{"formula": "TlKS (100)", "sg": "P21/m", "case": "16.7 Å thick layer", "xc": "DFT-HSE06", "calculated E_g^dir [eV]": 2.360}
{"formula": "Zn7S3Se4", "sg": "Imm2", "xc": "MACE-MPA-0 (machine-learned potential)", "Debye characteristic temperature from elastic data [K]": 292.6}